{"formula": "BuSH adsorbed on bare C54-TiSi2(001)", "case": "molecular adsorption, coverage 0.64 nm⁻²", "xc": "optB88-vdW", "remark": "the thin slab distorts; the surface is metastable, as it has a lower form", "shortest bond length between an S atom of the adsorbate and an Ti atom of the surface [Å]": 2.58}
{"formula": "BuSH adsorbed on TiN(111), with a full layer of O in the places of the next N", "case": "molecular adsorption, coverage 1.08 nm⁻²", "xc": "rev-vdW-DF2", "remark": "an idealized termination", "shortest bond length between an S atom of the adsorbate and an Ti atom of the surface [Å]": 2.71}